r²SCAN predicts that Ga1 Mg2 O6 Sb1 (space group R3, no. 146) has a maximum e<sub>33</sub> over all directions of 0.55 C m⁻², a maximum longitudinal piezoelectric strain coefficient of 3.1 pC/N, a maximum shear piezoelectric coefficient d of 6.2 pC/N, a magnitude of the hydrostatic piezoelectric coefficient d<sub>h</sub> of 0.9 pC/N, a maximum longitudinal piezoelectric voltage coefficient g<sub>33</sub>* of 30.9 mV m/N and a square of the maximum thickness-mode electromechanical coupling factor of 1.0 %.

r²SCAN gives Ir1 O4 Ta1 (space group I4<sub>1</sub>md, no. 109) a maximum e<sub>33</sub> over all directions of 1.21 C m⁻², a maximum longitudinal piezoelectric strain coefficient of 6.1 pC/N, a maximum shear piezoelectric coefficient d of 7.7 pC/N, a magnitude of the hydrostatic piezoelectric coefficient d<sub>h</sub> of 1.6 pC/N, a maximum longitudinal piezoelectric voltage coefficient g<sub>33</sub>* of 35.3 mV m/N and a square of the maximum thickness-mode electromechanical coupling factor of 2.4 %.

r2SCAN+rVV10 and r2SCAN predicts that AgGaSiSe4 (space group I-4) has a maximum e<sub>33</sub> over all directions of 0.16 C m⁻², a maximum longitudinal piezoelectric strain coefficient of 2.8 pC/N, a maximum shear piezoelectric coefficient d of 6.0 pC/N, a magnitude of the hydrostatic piezoelectric coefficient d<sub>h</sub> of 0.0 pC/N, a maximum longitudinal piezoelectric voltage coefficient g<sub>33</sub>* of 33.2 mV m/N and a square of the maximum thickness-mode electromechanical coupling factor of 0.4 %.

r2SCAN+rVV10 and r2SCAN gives Be1 Cd1 Te2 (space group I-42d, no. 122) a maximum e<sub>33</sub> over all directions of 0.03 C m⁻², a maximum longitudinal piezoelectric strain coefficient of 0.4 pC/N, a maximum shear piezoelectric coefficient d of 1.4 pC/N, a magnitude of the hydrostatic piezoelectric coefficient d<sub>h</sub> of 0.0 pC/N, a maximum longitudinal piezoelectric voltage coefficient g<sub>33</sub>* of 4.6 mV m/N and a square of the maximum thickness-mode electromechanical coupling factor of 0.0 %.

r2SCAN+U and HSE06 gives V3W(PO4)6 (space group P1) a maximum e<sub>33</sub> over all directions of 0.45 C m⁻², a maximum longitudinal piezoelectric strain coefficient of 3.6 pC/N, a maximum shear piezoelectric coefficient d of 7.3 pC/N, a magnitude of the hydrostatic piezoelectric coefficient d<sub>h</sub> of 3.5 pC/N, a maximum longitudinal piezoelectric voltage coefficient g<sub>33</sub>* of 27.2 mV m/N and a square of the maximum thickness-mode electromechanical coupling factor of 1.1 %.

r²SCAN gives Ba4 F14 Zn3 (space group P-62m, no. 189) a maximum e<sub>33</sub> over all directions of 0.32 C m⁻², a maximum longitudinal piezoelectric strain coefficient of 5.7 pC/N, a maximum shear piezoelectric coefficient d of 11.4 pC/N, a magnitude of the hydrostatic piezoelectric coefficient d<sub>h</sub> of 0.0 pC/N, a maximum longitudinal piezoelectric voltage coefficient g<sub>33</sub>* of 53.1 mV m/N and a square of the maximum thickness-mode electromechanical coupling factor of 0.9 %.

r2SCAN+rVV10 and r2SCAN predicts that ordered Hg<sub>0.5</sub>Zn<sub>0.5</sub>Te (space group Pmn2<sub>1</sub>, no. 31) has a maximum e<sub>33</sub> over all directions of 0.09 C m⁻², a maximum longitudinal piezoelectric strain coefficient of 2.4 pC/N, a maximum shear piezoelectric coefficient d of 6.4 pC/N, a magnitude of the hydrostatic piezoelectric coefficient d<sub>h</sub> of 1.1 pC/N, a maximum longitudinal piezoelectric voltage coefficient g<sub>33</sub>* of 19.6 mV m/N and a square of the maximum thickness-mode electromechanical coupling factor of 0.1 %.

r²SCAN predicts that O12 S3 Ti1 Zn1 (space group R3c, no. 161) has a maximum e<sub>33</sub> over all directions of 0.27 C m⁻², a maximum longitudinal piezoelectric strain coefficient of 3.5 pC/N, a maximum shear piezoelectric coefficient d of 6.3 pC/N, a magnitude of the hydrostatic piezoelectric coefficient d<sub>h</sub> of 1.1 pC/N, a maximum longitudinal piezoelectric voltage coefficient g<sub>33</sub>* of 31.0 mV m/N and a square of the maximum thickness-mode electromechanical coupling factor of 0.6 %.

r²SCAN predicts that Ag3BiS3 (space group R3c) has a maximum e<sub>33</sub> over all directions of 0.83 C m⁻², a maximum longitudinal piezoelectric strain coefficient of 42.5 pC/N, a maximum shear piezoelectric coefficient d of 48.1 pC/N, a magnitude of the hydrostatic piezoelectric coefficient d<sub>h</sub> of 22.5 pC/N, a maximum longitudinal piezoelectric voltage coefficient g<sub>33</sub>* of 287 mV m/N and a square of the maximum thickness-mode electromechanical coupling factor of 15.2 %.

r2SCAN+U and HSE06 gives Bi2NiAlO6 (space group R3) a maximum e<sub>33</sub> over all directions of 2.40 C m⁻², a maximum longitudinal piezoelectric strain coefficient of 12.5 pC/N, a maximum shear piezoelectric coefficient d of 20.2 pC/N, a magnitude of the hydrostatic piezoelectric coefficient d<sub>h</sub> of 15.3 pC/N, a maximum longitudinal piezoelectric voltage coefficient g<sub>33</sub>* of 46.6 mV m/N and a square of the maximum thickness-mode electromechanical coupling factor of 11.9 %.

r2SCAN+rVV10 and r2SCAN gives As1 Ga3 Se2 Te1 (space group Cm, no. 8) a maximum e<sub>33</sub> over all directions of 0.27 C m⁻², a maximum longitudinal piezoelectric strain coefficient of 3.8 pC/N, a maximum shear piezoelectric coefficient d of 6.7 pC/N, a magnitude of the hydrostatic piezoelectric coefficient d<sub>h</sub> of 3.2 pC/N, a maximum longitudinal piezoelectric voltage coefficient g<sub>33</sub>* of 34.8 mV m/N and a square of the maximum thickness-mode electromechanical coupling factor of 0.8 %.

r²SCAN predicts that Al6 Mg1 O10 (space group Cm, no. 8) has a maximum e<sub>33</sub> over all directions of 0.09 C m⁻², a maximum longitudinal piezoelectric strain coefficient of 0.3 pC/N, a maximum shear piezoelectric coefficient d of 0.5 pC/N, a magnitude of the hydrostatic piezoelectric coefficient d<sub>h</sub> of 0.2 pC/N, a maximum longitudinal piezoelectric voltage coefficient g<sub>33</sub>* of 3.4 mV m/N and a square of the maximum thickness-mode electromechanical coupling factor of 0.0 %.

r²SCAN gives ordered Ge<sub>0.4375</sub>Si<sub>0.5625</sub> (space group Pm, no. 6) a maximum e<sub>33</sub> over all directions of 0.00 C m⁻², a maximum longitudinal piezoelectric strain coefficient of 0.0 pC/N, a maximum shear piezoelectric coefficient d of 0.0 pC/N, a magnitude of the hydrostatic piezoelectric coefficient d<sub>h</sub> of 0.0 pC/N, a maximum longitudinal piezoelectric voltage coefficient g<sub>33</sub>* of 0.1 mV m/N and a square of the maximum thickness-mode electromechanical coupling factor of 0.0 %.

r²SCAN gives Zn3BeSe4 (space group P-43m) a maximum e<sub>33</sub> over all directions of 0.05 C m⁻², a maximum longitudinal piezoelectric strain coefficient of 0.5 pC/N, a maximum shear piezoelectric coefficient d of 0.9 pC/N, a magnitude of the hydrostatic piezoelectric coefficient d<sub>h</sub> of 0.0 pC/N, a maximum longitudinal piezoelectric voltage coefficient g<sub>33</sub>* of 6.7 mV m/N and a square of the maximum thickness-mode electromechanical coupling factor of 0.0 %.

r²SCAN predicts that ZnSe (space group P63mc) has a maximum e<sub>33</sub> over all directions of 0.02 C m⁻², a maximum longitudinal piezoelectric strain coefficient of 0.2 pC/N, a maximum shear piezoelectric coefficient d of 0.5 pC/N, a magnitude of the hydrostatic piezoelectric coefficient d<sub>h</sub> of 0.1 pC/N, a maximum longitudinal piezoelectric voltage coefficient g<sub>33</sub>* of 2.7 mV m/N and a square of the maximum thickness-mode electromechanical coupling factor of 0.0 %.

r²SCAN predicts that lithium metasilicate (space group Cmc2<sub>1</sub>, no. 36) has a maximum e<sub>33</sub> over all directions of 1.23 C m⁻², a maximum longitudinal piezoelectric strain coefficient of 10.1 pC/N, a maximum shear piezoelectric coefficient d of 11.6 pC/N, a magnitude of the hydrostatic piezoelectric coefficient d<sub>h</sub> of 2.4 pC/N, a maximum longitudinal piezoelectric voltage coefficient g<sub>33</sub>* of 128 mV m/N and a square of the maximum thickness-mode electromechanical coupling factor of 13.0 %.

r²SCAN predicts that AlTa3(PO4)6 (space group R3) has a maximum e<sub>33</sub> over all directions of 0.10 C m⁻², a maximum longitudinal piezoelectric strain coefficient of 1.8 pC/N, a maximum shear piezoelectric coefficient d of 2.1 pC/N, a magnitude of the hydrostatic piezoelectric coefficient d<sub>h</sub> of 1.2 pC/N, a maximum longitudinal piezoelectric voltage coefficient g<sub>33</sub>* of 23.5 mV m/N and a square of the maximum thickness-mode electromechanical coupling factor of 0.2 %.

r²SCAN predicts that MgHgS2 (space group R3m) has a maximum e<sub>33</sub> over all directions of 0.52 C m⁻², a maximum longitudinal piezoelectric strain coefficient of 10.6 pC/N, a maximum shear piezoelectric coefficient d of 19.9 pC/N, a magnitude of the hydrostatic piezoelectric coefficient d<sub>h</sub> of 0.4 pC/N, a maximum longitudinal piezoelectric voltage coefficient g<sub>33</sub>* of 96.2 mV m/N and a square of the maximum thickness-mode electromechanical coupling factor of 2.7 %.

r²SCAN gives BeS (space group R3m) a maximum e<sub>33</sub> over all directions of 0.28 C m⁻², a maximum longitudinal piezoelectric strain coefficient of 1.6 pC/N, a maximum shear piezoelectric coefficient d of 2.6 pC/N, a magnitude of the hydrostatic piezoelectric coefficient d<sub>h</sub> of 0.0 pC/N, a maximum longitudinal piezoelectric voltage coefficient g<sub>33</sub>* of 24.6 mV m/N and a square of the maximum thickness-mode electromechanical coupling factor of 0.6 %.

r2SCAN+rVV10 and r2SCAN predicts that Cd3 S2 Se1 (space group Fdd2, no. 43) has a maximum e<sub>33</sub> over all directions of 0.34 C m⁻², a maximum longitudinal piezoelectric strain coefficient of 7.3 pC/N, a maximum shear piezoelectric coefficient d of 12.7 pC/N, a magnitude of the hydrostatic piezoelectric coefficient d<sub>h</sub> of 0.0 pC/N, a maximum longitudinal piezoelectric voltage coefficient g<sub>33</sub>* of 85.3 mV m/N and a square of the maximum thickness-mode electromechanical coupling factor of 1.6 %.

r²SCAN predicts that ordered MgSe<sub>0.5</sub>S<sub>0.5</sub> (space group I-42d, no. 122) has a maximum e<sub>33</sub> over all directions of 0.30 C m⁻², a maximum longitudinal piezoelectric strain coefficient of 5.2 pC/N, a maximum shear piezoelectric coefficient d of 9.1 pC/N, a magnitude of the hydrostatic piezoelectric coefficient d<sub>h</sub> of 0.0 pC/N, a maximum longitudinal piezoelectric voltage coefficient g<sub>33</sub>* of 87.2 mV m/N and a square of the maximum thickness-mode electromechanical coupling factor of 1.7 %.

r²SCAN predicts that Ag1 S7 Si1 Sm3 (space group P6<sub>3</sub>, no. 173) has a maximum e<sub>33</sub> over all directions of 0.78 C m⁻², a maximum longitudinal piezoelectric strain coefficient of 11.1 pC/N, a maximum shear piezoelectric coefficient d of 14.8 pC/N, a magnitude of the hydrostatic piezoelectric coefficient d<sub>h</sub> of 0.5 pC/N, a maximum longitudinal piezoelectric voltage coefficient g<sub>33</sub>* of 73.5 mV m/N and a square of the maximum thickness-mode electromechanical coupling factor of 3.4 %.

r²SCAN gives Al5 Au1 S8 (space group F-43m, no. 216) a maximum e<sub>33</sub> over all directions of 0.15 C m⁻², a maximum longitudinal piezoelectric strain coefficient of 1.4 pC/N, a maximum shear piezoelectric coefficient d of 2.4 pC/N, a magnitude of the hydrostatic piezoelectric coefficient d<sub>h</sub> of 0.0 pC/N, a maximum longitudinal piezoelectric voltage coefficient g<sub>33</sub>* of 13.9 mV m/N and a square of the maximum thickness-mode electromechanical coupling factor of 0.1 %.

r2SCAN+rVV10 and r2SCAN predicts that Ag2HgSiSe3S (space group Cm) has a maximum e<sub>33</sub> over all directions of 0.82 C m⁻², a maximum longitudinal piezoelectric strain coefficient of 52.2 pC/N, a maximum shear piezoelectric coefficient d of 74.2 pC/N, a maximum longitudinal piezoelectric voltage coefficient g<sub>33</sub>* of 289 mV m/N, a square of the maximum thickness-mode electromechanical coupling factor of 8.6 % and a max. thickness-shear k² of 22.3 %.